Relaxed structures from a DFT study of Ga on Si's site near the interface of SiO2 on the polar faces of GaN

They can include metastable forms and reference structures, such as a clean host or a free molecule. Learned potentials proposed many of the starting structures, and made any amorphous part.

A periodic cell (Ga80H6N75O73Si32, charge -1), relaxed in r2SCAN:
266
Lattice="11.4786 0 0 -0.4415 11.4701 0 0.483 -0.349 25.1699" pbc="T T T"
N 8.507 7.216 0.525
N 5.427 8.06 0.636
N 2.32 8.803 0.586
N 9.397 4.157 0.676
N 6.265 4.912 0.725
N 3.241 5.772 0.709
N 0.133 6.462 0.734
N 1.942 0.448 0.844
N 1.035 3.461 0.838
N 10.732 9.555 0.844
N 7.726 10.394 0.825
N 4.565 11.079 0.839
N 10.366 1.167 0.898
N 7.206 1.914 0.859
N 4.114 2.706 0.936
Ga 8.041 5.43 1.247
Ga 5.029 6.272 1.32
Ga 1.885 7.063 1.332
Ga 10.284 7.73 1.272
Ga 7.18 8.568 1.294
Ga 4.091 9.333 1.275
Ga 1.071 10.072 1.317
Ga 6.711 0.106 1.372
Ga 3.752 0.861 1.407
Ga 8.996 2.401 1.399
Ga 2.797 4.01 1.399
Ga 11.134 4.72 1.356
Ga 0.623 1.683 1.48
Ga 5.89 3.196 1.467
Ga 9.472 10.877 1.487
N 8.079 5.493 3.245
N 2.786 3.985 3.349
N 11.158 4.713 3.321
N 5.005 6.262 3.293
N 1.899 7.031 3.303
N 10.27 7.772 3.264
N 7.205 8.541 3.27
N 4.104 9.287 3.309
N 1.032 10.074 3.309
N 6.782 0.129 3.367
N 3.676 0.91 3.396
N 0.6 1.676 3.413
N 8.966 2.43 3.365
N 5.883 3.194 3.404
N 9.432 10.84 3.416
Ga 9.385 4.229 3.946
Ga 6.326 4.997 3.948
Ga 3.241 5.771 3.941
Ga 0.125 6.509 3.918
Ga 8.516 7.264 3.921
Ga 5.434 8.043 3.935
Ga 10.76 9.541 3.95
Ga 4.56 11.075 3.937
Ga 1.92 0.375 3.981
Ga 10.303 1.168 4.005
Ga 7.202 1.903 3.992
Ga 4.101 2.691 3.995
Ga 1.022 3.471 3.981
Ga 2.355 8.812 3.953
Ga 7.647 10.319 3.966
N 1.898 0.379 5.943
N 7.185 1.919 5.944
N 1.01 3.461 5.925
N 9.381 4.238 5.91
N 6.317 5 5.914
N 3.245 5.76 5.899
N 0.132 6.514 5.896
N 8.514 7.272 5.9
N 5.445 8.041 5.918
N 2.353 8.823 5.926
N 10.753 9.553 5.914
N 7.648 10.318 5.935
N 4.558 11.088 5.934
N 10.296 1.162 5.966
N 4.092 2.701 5.958
Ga 3.666 0.893 6.541
Ga 8.948 2.448 6.531
Ga 5.872 3.219 6.548
Ga 11.155 4.724 6.526
Ga 1.917 7.03 6.506
Ga 10.276 7.786 6.536
Ga 9.423 10.819 6.543
Ga 6.765 0.128 6.555
Ga 0.601 1.672 6.562
Ga 2.763 3.994 6.551
Ga 8.063 5.505 6.579
Ga 4.999 6.265 6.569
Ga 7.202 8.543 6.572
Ga 4.125 9.309 6.564
Ga 1.021 10.077 6.58
N 1.936 7.035 8.442
N 6.775 0.135 8.527
N 3.651 0.899 8.508
N 0.611 1.668 8.531
N 8.93 2.449 8.469
N 5.854 3.227 8.506
N 2.726 4.008 8.499
N 11.145 4.71 8.48
N 4.998 6.266 8.543
N 10.268 7.792 8.5
N 7.208 8.553 8.548
N 9.44 10.81 8.504
N 8.041 5.504 8.558
N 4.136 9.309 8.556
N 1.021 10.086 8.565
Ga 10.274 1.17 9.02
Ga 0.166 6.515 9.003
Ga 7.172 1.943 9.127
Ga 4.058 2.725 9.055
Ga 9.378 4.215 9.131
Ga 2.343 8.788 9.137
Ga 4.554 11.128 9.114
Ga 1.916 0.392 9.214
Ga 0.985 3.46 9.178
Ga 6.273 4.981 9.239
Ga 3.224 5.768 9.179
Ga 8.518 7.278 9.202
Ga 5.469 8.021 9.204
Ga 10.75 9.54 9.205
Ga 7.68 10.338 9.171
N 10.238 1.182 10.905
N 3.99 2.759 10.944
N 0.227 6.518 10.876
N 7.129 1.953 11.083
N 9.359 4.203 11.078
N 3.232 5.765 11.107
N 2.377 8.794 11.092
N 7.742 10.366 11.128
N 4.537 11.151 11.106
N 0.907 3.435 11.211
N 8.512 7.269 11.19
N 5.489 8.048 11.236
N 10.791 9.484 11.248
N 1.931 0.404 11.291
N 6.218 4.958 11.264
Ga 4.132 9.34 11.471
Ga 11.107 4.841 11.611
Ga 6.799 0.158 11.703
Ga 3.75 1.046 11.726
Ga 0.446 1.583 11.677
Ga 8.923 2.412 11.674
Ga 5.723 3.12 11.719
Ga 10.353 7.598 11.667
Ga 9.539 10.902 11.692
Ga 2.726 4 11.793
Ga 8.02 5.448 11.776
Ga 1.9 6.998 11.79
Ga 7.27 8.619 11.899
Ga 1.095 10.028 11.907
Ga 4.914 6.271 11.969
O 10.638 6.03 13.076
O 10.915 0.279 13.213
O 4.882 2.066 13.206
H 2.733 3.946 13.319
H 1.698 6.93 13.301
O 6.619 -0.158 13.447
O 8.923 1.985 13.441
O 8.177 5.317 13.571
O 7.377 8.947 13.7
O 1.449 9.738 13.654
O 4.775 6.398 13.801
Si 9.795 0.913 14.268
Si 9.6 5.578 14.256
Si 7.032 10.364 14.42
Si 4.949 2.446 14.805
O 8.445 11.135 14.796
O 6.049 3.655 14.89
Si 2.361 9.507 14.944
O 3.513 10.667 14.936
O 10.115 4.244 14.988
O 3.147 8.093 14.973
Si 3.921 6.681 15.144
O 3.497 2.923 15.333
O 2.804 5.495 15.347
O 9.618 6.823 15.297
O 10.572 1.672 15.471
O 5.424 1.218 15.73
O 0.966 3.506 15.7
O 6.046 10.245 15.724
Si 10.878 3.195 15.946
Si 2.48 4.027 15.946
Si 4.69 11.109 15.97
O 7.372 5.821 16.057
Si 6.769 4.301 16.192
O 1.488 9.627 16.287
Si 8.51 6.935 16.457
O 4.789 6.772 16.556
O 7.886 3.267 16.73
O 8.141 8.51 16.655
O 10.435 9.884 16.822
O 5.618 4.431 17.332
O 10.339 3.332 17.487
O 2.625 4.098 17.533
Si 0.432 9.628 17.479
Si 8.967 9.654 17.471
O 4.127 10.89 17.47
O 8.058 10.978 17.675
Si 5.263 5.925 17.881
O 9.106 6.481 17.892
Si 8.811 3.189 18.07
O 0.47 8.198 18.255
O 0.807 10.839 18.503
O 6.597 6.418 18.715
O 8.572 1.803 18.859
Si 2.711 4.886 18.925
O 4.047 5.814 18.933
Si 4.788 -0.077 18.999
Si 7.941 0.322 18.974
O 9.318 9.201 18.994
O 6.351 0.337 19.057
O 8.355 4.358 19.103
O 1.427 5.846 19.14
Si 8.136 5.97 19.094
O 3.926 1.264 19.3
Si 0.961 7.342 19.547
Si 1.081 -0.104 20.037
O 2.803 3.707 20.004
O 3.941 10.15 19.976
O 1.535 1.434 20.244
O 2.244 8.094 20.167
Si 3.009 2.142 20.331
Si 9.347 10.101 20.347
O 7.996 11.015 20.338
O 10.565 11.155 20.436
O 8.616 6.603 20.492
O 11.219 7.192 20.614
Si 2.793 9.432 20.899
O 1.554 10.474 21.015
Si 9.78 7.381 21.318
O 9.423 8.963 21.471
O 3.742 2.194 21.761
O 5.612 0.405 21.863
O 3.266 9.052 22.376
O 5.898 8.764 22.46
Ga 6.012 10.496 22.555
Si 4.84 1.521 22.744
O 9.77 6.823 22.857
O 5.03 5.021 23.427
O 5.836 2.504 23.54
O 8.401 4.184 23.539
O 11.068 4.572 23.515
O 1.22 7.561 23.468
O 9.962 2.141 23.594
O 2.326 4.924 23.607
O 7.165 6.371 23.606
O 7.305 11.105 23.646
O 1.273 0.993 23.671
O 3.903 0.688 23.826
O 3.837 7.191 23.801
Ga 5.759 7.597 23.809
Si 2.521 8.475 23.783
O 9.906 10.601 23.816
Ga 6.617 4.25 23.91
Ga 0.773 5.861 23.934
O 8.216 8.607 23.853
Si 9.841 3.679 24.014
Si 8.593 7.042 23.959
O 1.777 9.988 23.992
Ga 11.006 0.796 24.105
Si 3.698 5.545 24.092
Si 2.459 0.085 24.241
Si 8.435 10.146 24.242
H 7.644 1.55 25.004
H 1.536 3.081 24.984
H 11.198 9.303 24.994
H 4.716 2.354 25.088

A periodic cell (Ga80H6N75O73Si32, charge -1), relaxed in r2SCAN:
266
Lattice="11.4786 0 0 -0.4415 11.4701 0 0.483 -0.349 25.1699" pbc="T T T"
N 8.576 7.22 0.519
N 4.623 11.067 0.625
N 9.429 4.138 0.687
N 5.466 7.981 0.733
N 1.946 0.352 0.823
N 1.064 3.422 0.841
N 6.287 4.925 0.75
N 3.233 5.751 0.787
N 0.173 6.46 0.756
N 10.383 1.128 0.895
N 7.245 1.912 0.885
N 10.78 9.542 0.875
N 7.752 10.324 0.881
N 4.161 2.694 0.994
N 2.373 8.782 1.175
Ga 8.08 5.427 1.253
Ga 10.33 7.722 1.321
Ga 7.22 8.509 1.345
Ga 4.141 9.296 1.329
Ga 6.772 0.094 1.377
Ga 3.766 0.834 1.371
Ga 9.041 2.387 1.422
Ga 2.815 3.978 1.448
Ga 11.168 4.707 1.363
Ga 5.031 6.233 1.417
Ga 0.648 1.633 1.47
Ga 5.939 3.202 1.491
Ga 1.892 7.036 1.481
Ga 1.086 10.036 1.473
Ga 9.496 10.84 1.512
N 11.181 4.697 3.332
N 8.108 5.48 3.257
N 10.304 7.757 3.307
N 7.246 8.511 3.314
N 6.793 0.118 3.356
N 3.715 0.868 3.362
N 0.631 1.662 3.407
N 9.002 2.411 3.382
N 5.92 3.183 3.426
N 2.811 3.951 3.388
N 5.021 6.237 3.369
N 1.912 6.957 3.443
N 4.205 9.314 3.369
N 1.014 10.096 3.437
N 9.447 10.825 3.442
Ga 2.398 8.801 3.888
Ga 1.949 0.378 4.024
Ga 10.338 1.148 4.024
Ga 7.236 1.889 4.004
Ga 4.135 2.659 3.999
Ga 1.039 3.453 4
Ga 9.414 4.213 3.962
Ga 6.361 4.982 3.987
Ga 3.265 5.727 4.022
Ga 0.138 6.48 3.99
Ga 8.552 7.242 3.962
Ga 5.476 8.027 3.988
Ga 10.763 9.529 4.02
Ga 7.664 10.301 3.981
Ga 4.597 11.073 4.01
N 1.028 3.447 5.945
N 9.405 4.226 5.926
N 6.347 4.984 5.946
N 8.537 7.257 5.935
N 2.384 8.814 5.922
N 1.928 0.384 5.976
N 10.322 1.151 5.983
N 7.212 1.904 5.954
N 4.117 2.682 5.965
N 3.274 5.735 5.963
N 0.142 6.497 5.954
N 5.472 8.024 5.962
N 10.763 9.539 5.97
N 7.665 10.31 5.951
N 4.583 11.09 5.979
Ga 8.973 2.437 6.547
Ga 1.942 7.029 6.518
Ga 6.793 0.12 6.587
Ga 3.688 0.889 6.581
Ga 0.622 1.664 6.594
Ga 5.895 3.203 6.564
Ga 2.783 3.972 6.579
Ga 11.175 4.707 6.563
Ga 8.089 5.489 6.61
Ga 5.028 6.249 6.608
Ga 10.293 7.772 6.583
Ga 7.226 8.534 6.601
Ga 4.14 9.294 6.58
Ga 1.054 10.062 6.584
Ga 9.439 10.812 6.572
N 3.668 0.896 8.535
N 8.949 2.445 8.485
N 5.871 3.22 8.521
N 2.74 3.997 8.524
N 11.164 4.699 8.512
N 1.954 7.031 8.461
N 10.284 7.784 8.536
N 9.456 10.809 8.526
N 6.795 0.13 8.55
N 0.626 1.663 8.558
N 8.06 5.494 8.585
N 5.02 6.258 8.574
N 7.229 8.547 8.571
N 4.156 9.303 8.572
N 1.041 10.081 8.579
Ga 10.289 1.166 9.045
Ga 0.188 6.509 9.025
Ga 7.19 1.939 9.143
Ga 4.075 2.721 9.075
Ga 4.571 11.12 9.128
Ga 1.93 0.385 9.233
Ga 1.002 3.453 9.211
Ga 9.397 4.208 9.159
Ga 3.24 5.763 9.195
Ga 8.535 7.27 9.226
Ga 5.486 8.017 9.224
Ga 2.362 8.783 9.152
Ga 10.768 9.537 9.22
Ga 7.7 10.332 9.192
Ga 6.29 4.974 9.264
N 10.252 1.183 10.929
N 0.244 6.518 10.897
N 4.001 2.76 10.957
N 7.143 1.955 11.093
N 9.373 4.202 11.106
N 3.247 5.764 11.123
N 2.395 8.792 11.107
N 7.758 10.365 11.142
N 4.548 11.151 11.111
N 0.92 3.436 11.242
N 8.526 7.264 11.205
N 1.942 0.404 11.308
N 6.227 4.959 11.288
N 5.503 8.048 11.252
N 10.8 9.485 11.256
Ga 4.148 9.342 11.489
Ga 11.12 4.848 11.637
Ga 6.811 0.157 11.7
Ga 3.764 1.044 11.733
Ga 0.459 1.583 11.701
Ga 8.933 2.411 11.693
Ga 5.736 3.121 11.727
Ga 10.366 7.6 11.686
Ga 9.551 10.901 11.713
Ga 2.743 4.002 11.809
Ga 8.03 5.449 11.793
Ga 1.916 6.998 11.808
Ga 7.286 8.613 11.901
Ga 1.103 10.024 11.901
Ga 4.921 6.277 11.994
O 10.631 6.065 13.089
O 10.907 0.279 13.241
O 4.903 2.067 13.2
H 2.765 3.95 13.334
H 1.718 6.916 13.318
O 6.162 11.272 13.431
O 8.904 1.98 13.456
O 8.172 5.327 13.59
O 1.406 9.704 13.645
O 7.41 8.926 13.699
O 4.749 6.455 13.823
Si 9.778 0.912 14.286
Si 9.596 5.602 14.267
Si 7.029 10.337 14.406
Si 4.957 2.455 14.792
O 8.418 11.136 14.8
O 6.023 3.692 14.883
Si 2.321 9.524 14.937
O 3.493 10.67 14.87
O 10.138 4.259 14.96
O 3.083 8.1 15.041
Si 3.884 6.699 15.169
O 3.497 2.901 15.324
O 2.794 5.481 15.342
O 9.594 6.836 15.316
O 10.539 1.681 15.493
O 5.458 1.213 15.679
O 0.967 3.481 15.673
O 6.013 10.201 15.681
Si 10.874 3.208 15.934
Si 2.477 4.006 15.925
Si 4.685 11.107 15.892
O 7.305 5.889 16.045
Si 6.74 4.356 16.179
O 1.427 9.731 16.254
Si 8.459 6.982 16.447
O 4.735 6.781 16.592
O 8.086 8.553 16.627
O 7.892 3.35 16.693
O 10.32 10.015 16.699
O 5.597 4.446 17.333
Si 0.286 9.643 17.364
Si 8.883 9.743 17.407
O 4.121 10.922 17.389
O 10.34 3.392 17.471
O 2.621 4.065 17.512
O 7.921 11.027 17.615
Si 5.211 5.924 17.909
O 9.033 6.529 17.889
O 0.179 8.112 17.939
Si 8.806 3.246 18.038
O 0.659 10.753 18.499
O 8.566 1.85 18.793
O 6.536 6.418 18.761
Si 4.755 0.018 18.89
Si 7.881 0.396 18.931
Si 2.628 4.884 18.888
O 3.981 5.788 18.95
O 9.3 9.318 18.923
O 6.29 0.491 19.038
O 1.328 5.854 19.002
O 3.845 1.338 19.139
O 8.337 4.389 19.094
Si 8.093 5.995 19.098
Si 0.818 7.376 19.24
O 2.136 8.278 19.491
O 3.918 10.248 19.864
Si 1.014 -0.145 20.023
O 2.655 3.716 19.99
O 1.503 1.384 20.2
Si 2.947 2.143 20.239
Si 9.276 10.174 20.308
O 7.961 11.106 20.269
O 8.62 6.617 20.486
O 11.209 7.335 20.467
Si 2.72 9.379 20.514
O 10.521 11.184 20.497
O 1.529 10.397 20.939
Si 9.787 7.459 21.248
O 9.33 9.006 21.403
O 3.754 2.145 21.623
O 3.1 8.516 21.803
O 5.505 0.317 22.414
Si 4.728 1.651 22.814
O 9.844 6.936 22.805
O 5.467 8.941 23.109
Si 2.506 8.387 23.296
O 1.059 7.683 23.4
O 1.212 0.507 23.534
O 5.603 2.83 23.493
O 10.993 4.703 23.545
O 10.213 2.176 23.555
O 8.372 3.962 23.569
O 2.319 4.984 23.621
O 5.094 5.513 23.593
O 7.33 6.313 23.581
Ga 5.542 10.614 23.717
O 8.137 8.597 23.84
O 9.87 10.514 23.831
O 7.738 -0.297 23.858
Ga 6.634 4.378 23.928
Ga 0.747 5.945 23.949
Si 8.695 7.089 23.945
Ga 5.812 7.425 23.931
O 2.512 9.924 23.86
O 3.689 1.082 23.978
Si 9.872 3.663 24.021
O 3.54 7.319 24.018
Ga 10.998 0.693 24.102
Si 2.529 -0.017 24.23
Si 3.612 5.68 24.216
Si 8.398 10.121 24.284
H 7.714 1.541 25.03
H 1.588 3.081 24.988
H 11.247 9.271 25.024
H 4.719 2.401 25.146

A periodic cell (Ga80H6N75O73Si32, charge -1), relaxed in r2SCAN:
266
Lattice="11.4786 0 0 -0.4415 11.4701 0 0.483 -0.349 25.1699" pbc="T T T"
N 8.582 7.23 0.518
N 4.631 11.08 0.622
N 9.436 4.149 0.686
N 6.293 4.937 0.746
N 5.472 7.995 0.73
N 1.953 0.364 0.822
N 1.071 3.434 0.841
N 3.24 5.763 0.784
N 0.178 6.47 0.756
N 10.392 1.138 0.893
N 7.254 1.924 0.882
N 10.787 9.553 0.875
N 7.76 10.336 0.879
N 4.17 2.706 0.99
N 2.38 8.796 1.178
Ga 8.087 5.438 1.251
Ga 10.336 7.733 1.319
Ga 7.227 8.521 1.343
Ga 4.149 9.31 1.326
Ga 6.781 0.106 1.374
Ga 3.774 0.846 1.367
Ga 9.05 2.398 1.421
Ga 2.823 3.99 1.445
Ga 11.175 4.717 1.363
Ga 5.038 6.246 1.413
Ga 0.655 1.645 1.468
Ga 5.948 3.214 1.487
Ga 1.898 7.048 1.477
Ga 1.092 10.049 1.473
Ga 9.504 10.851 1.511
N 11.192 4.709 3.333
N 8.12 5.492 3.256
N 10.315 7.771 3.305
N 7.258 8.524 3.312
N 6.806 0.131 3.354
N 3.726 0.88 3.359
N 0.642 1.675 3.406
N 9.014 2.423 3.381
N 5.934 3.195 3.422
N 2.823 3.964 3.386
N 5.034 6.25 3.365
N 1.923 6.97 3.438
N 4.217 9.327 3.365
N 1.024 10.11 3.437
N 9.458 10.839 3.441
Ga 2.41 8.815 3.881
Ga 1.96 0.392 4.022
Ga 10.35 1.161 4.024
Ga 7.249 1.901 4.003
Ga 4.149 2.672 3.992
Ga 1.051 3.465 4
Ga 9.424 4.224 3.963
Ga 6.373 4.995 3.985
Ga 3.278 5.742 4.015
Ga 0.149 6.495 3.986
Ga 8.563 7.254 3.96
Ga 5.488 8.04 3.984
Ga 10.773 9.543 4.019
Ga 7.676 10.314 3.981
Ga 4.61 11.086 4.005
N 1.044 3.461 5.947
N 9.418 4.236 5.928
N 6.363 4.998 5.944
N 0.157 6.514 5.949
N 8.551 7.268 5.933
N 2.4 8.829 5.915
N 1.943 0.4 5.976
N 10.339 1.165 5.985
N 7.232 1.917 5.955
N 4.138 2.697 5.958
N 3.291 5.754 5.957
N 5.489 8.038 5.957
N 10.776 9.555 5.97
N 7.683 10.323 5.951
N 4.601 11.104 5.974
Ga 1.957 7.045 6.513
Ga 6.81 0.133 6.586
Ga 3.708 0.904 6.57
Ga 0.635 1.678 6.596
Ga 8.992 2.448 6.557
Ga 5.916 3.216 6.562
Ga 2.806 3.989 6.564
Ga 11.188 4.726 6.555
Ga 8.105 5.502 6.613
Ga 5.046 6.265 6.603
Ga 10.306 7.786 6.58
Ga 7.242 8.547 6.6
Ga 4.156 9.308 6.575
Ga 1.07 10.074 6.576
Ga 9.454 10.828 6.577
N 6.817 0.143 8.546
N 3.693 0.914 8.523
N 8.974 2.45 8.5
N 5.898 3.232 8.52
N 2.773 4.02 8.506
N 11.175 4.724 8.503
N 1.971 7.048 8.457
N 10.299 7.8 8.531
N 9.473 10.828 8.533
N 0.645 1.682 8.572
N 8.081 5.504 8.591
N 5.044 6.275 8.569
N 7.247 8.561 8.57
N 4.175 9.316 8.566
N 1.059 10.093 8.57
Ga 0.203 6.532 9.024
Ga 10.308 1.173 9.074
Ga 4.1 2.737 9.066
Ga 4.593 11.134 9.12
Ga 1.964 0.39 9.207
Ga 7.21 1.948 9.152
Ga 1.033 3.497 9.168
Ga 9.416 4.216 9.168
Ga 3.264 5.785 9.186
Ga 8.553 7.285 9.228
Ga 5.505 8.034 9.226
Ga 2.383 8.799 9.151
Ga 10.784 9.551 9.22
Ga 7.716 10.344 9.198
Ga 6.308 4.989 9.264
N 4.027 2.779 10.947
N 0.259 6.54 10.898
N 10.304 1.187 10.982
N 7.168 1.959 11.103
N 9.397 4.2 11.118
N 3.273 5.793 11.111
N 2.415 8.815 11.107
N 7.77 10.375 11.143
N 4.566 11.171 11.091
N 0.968 3.502 11.189
N 8.543 7.275 11.208
N 10.816 9.494 11.231
N 1.976 0.419 11.303
N 6.244 4.973 11.289
N 5.519 8.065 11.255
Ga 0.552 1.669 11.536
Ga 4.17 9.367 11.492
Ga 11.137 4.873 11.635
Ga 6.826 0.161 11.716
Ga 3.798 1.062 11.734
Ga 8.96 2.408 11.732
Ga 5.761 3.132 11.724
Ga 10.383 7.621 11.686
Ga 2.783 4.035 11.793
Ga 8.049 5.458 11.792
Ga 1.936 7.019 11.804
Ga 9.557 10.884 11.757
Ga 7.3 8.626 11.911
Ga 1.102 10.036 11.896
Ga 4.938 6.299 11.999
O 10.644 6.062 13.098
O 4.903 2.051 13.188
H 2.781 3.96 13.316
H 1.74 6.904 13.311
O 10.719 0.025 13.363
O 6.079 11.173 13.411
O 8.847 1.902 13.467
O 8.178 5.321 13.586
O 1.362 9.651 13.631
O 7.426 8.914 13.715
O 4.72 6.472 13.825
Si 9.678 0.821 14.339
Si 9.603 5.583 14.269
Si 6.947 10.289 14.439
Si 4.941 2.427 14.787
O 6.007 3.663 14.88
O 10.129 4.222 14.94
Si 2.26 9.501 14.939
O 3.406 10.67 14.875
O 8.232 11.164 14.955
O 3.035 8.084 15.076
Si 3.852 6.687 15.175
O 3.479 2.875 15.312
O 2.775 5.453 15.335
O 9.588 6.804 15.334
O 10.5 1.636 15.484
O 5.433 1.172 15.66
O 0.947 3.435 15.664
O 5.891 10.109 15.673
Si 10.849 3.159 15.918
Si 2.453 3.976 15.918
Si 4.611 11.077 15.893
O 7.286 5.857 16.042
Si 6.719 4.327 16.179
O 1.352 9.724 16.243
Si 8.439 6.951 16.451
O 4.709 6.755 16.596
O 8.046 8.517 16.628
O 7.866 3.318 16.693
O 10.253 10.017 16.711
O 5.571 4.417 17.328
Si 0.223 9.642 17.365
Si 8.816 9.722 17.413
O 4.061 10.928 17.397
O 10.316 3.353 17.457
O 2.592 4.038 17.506
O 7.822 10.975 17.643
Si 5.185 5.893 17.909
O 9.008 6.502 17.895
O 0.133 8.11 17.941
Si 8.785 3.209 18.034
O 0.61 10.751 18.499
O 8.541 1.812 18.788
O 6.511 6.379 18.766
Si 4.703 0.024 18.895
Si 7.824 0.374 18.949
Si 2.59 4.865 18.878
O 3.953 5.756 18.948
O 9.248 9.299 18.927
O 1.297 5.845 18.974
O 6.235 0.5 19.06
O 3.792 1.343 19.138
O 8.322 4.354 19.092
Si 8.071 5.96 19.102
Si 0.786 7.365 19.228
O 2.107 8.261 19.485
O 3.865 10.256 19.87
Si 0.965 -0.159 20.028
O 2.594 3.707 19.991
O 1.464 1.365 20.225
Si 2.901 2.139 20.25
Si 9.228 10.156 20.311
O 7.909 11.084 20.287
O 8.598 6.585 20.49
O 11.184 7.315 20.461
Si 2.676 9.368 20.51
O 10.47 11.173 20.496
O 1.47 10.366 20.938
Si 9.763 7.438 21.243
O 9.299 8.983 21.402
O 3.73 2.148 21.623
O 3.08 8.515 21.798
O 5.51 0.337 22.406
Si 4.723 1.665 22.805
O 9.837 6.927 22.803
O 5.46 8.955 23.105
Si 2.497 8.395 23.295
O 1.049 7.691 23.406
O 1.217 0.529 23.536
O 5.596 2.851 23.478
O 11.005 4.697 23.542
O 10.197 2.179 23.558
O 8.376 3.983 23.569
O 2.322 4.994 23.62
O 5.095 5.531 23.589
O 7.327 6.325 23.581
Ga 5.546 10.63 23.707
O 8.14 8.605 23.842
O 9.876 10.521 23.826
O 7.744 -0.29 23.853
Ga 6.634 4.392 23.923
Ga 0.748 5.95 23.948
Si 8.695 7.095 23.946
Ga 5.813 7.441 23.928
O 2.503 9.934 23.856
O 3.697 1.088 23.978
Si 9.874 3.671 24.021
O 3.534 7.332 24.018
Ga 11.001 0.702 24.099
Si 2.532 -0.005 24.229
Si 3.613 5.693 24.214
Si 8.404 10.129 24.281
H 7.727 1.553 25.027
H 1.594 3.094 24.987
H 11.254 9.281 25.023
H 4.725 2.413 25.142
